1. MgScGaO₄ in Imma: MACE-MPA-0 (machine-learned potential) cell volume per atom 11.5 Å³ per atom